Calculated properties

1. product adduct in the gas-phase ligand-exchange reaction of BBr3 with AlCl3 to give BBr2Cl and AlBrCl2, spin-zero state: r2SCAN-D4//ωB97X-D3(BJ) (remark: not checked against measurements) enthalpy relative to the separated reactants at 298 K -41.4 kJ/mol
2. product complex that precedes separation into MoH(O)2Br and SiBr(NH2)3 in the vapor-phase MoO2Br2 + SiH(NH2)3 reaction, singlet; second reactant: a molecular model of a hydride on nitride; surface modeled: silicon nitride: ωB97M-V//ωB97X-D3(BJ) (remark: not checked against measurements) enthalpy relative to the separated reactants at 298 K -91.4 kJ/mol
3. SiCl3(CH2CH2CH3)···HOSiH2OSiH2OH reactant complex on the gas-phase pathway to SiCl2(CH2CH2CH3)(OSiH2OSiH2OH) + HCl, singlet; second reactant: a molecular model of a pair of neighbouring silanols; surface modeled: silica: ωB97M-V//ωB97X-D3(BJ) (remark: not checked against measurements) enthalpy relative to the separated reactants at 298 K -26.4 kJ/mol
4. reactant complex of the gas-phase ligand exchange Ru(C2H5)Cp(CO)2 + AlCl3 → RuCpCl(CO)2 + Al(C2H5)Cl2, spin-zero state: ωB97M-V//ωB97X-D3(BJ) (remark: not checked against measurements) enthalpy relative to the separated reactants at 298 K -59.4 kJ/mol
5. gas-phase ligand-exchange intermediate (reactants Ni(CH2CHCH2)2 + AlH3, products NiH(CH2CHCH2) + AlH2(CH2CHCH2)), 2S+1 = 1, both reactant-side and product-side bonds present: PBE0-D3(BJ)//ωB97X-D3(BJ) (remark: not checked against measurements) enthalpy relative to the separated reactants at 298 K -105.0 kJ/mol
6. reactant complex of the gas-phase reaction Hf(N(CH3)2)3Cp + SiH3OH → Hf(N(CH3)2)3(OSiH3) + CpH, singlet; second reactant: a molecular model of a lone silanol, in its smallest model; surface modeled: silica: PBE0-D3(BJ)//ωB97X-D3(BJ) (remark: not checked against measurements) enthalpy relative to the separated reactants at 298 K -51.6 kJ/mol
7. the reactant complex of the gas-phase abstraction Ir(EtCp)(cod) + H → Ir(cyclo[C(CH2CH2)CHCHCHCH])(cod) + H2, doublet; cod: 1,5-cyclooctadiene: PBE0-D3(BJ)//ωB97X-D3(BJ) (remark: not checked against measurements) enthalpy relative to the separated reactants at 298 K -1.0 kJ/mol
8. reactant complex (RC) for the ligand-exchange reaction Rh(CH2CHCH2)3 + AlI3 → Rh(CH2CHCH2)2I + Al(CH2CHCH2)I2 in the gas phase, spin-zero state: r2SCAN-D4//ωB97X-D3(BJ) (remark: not checked against measurements) enthalpy relative to the separated reactants at 298 K -72.6 kJ/mol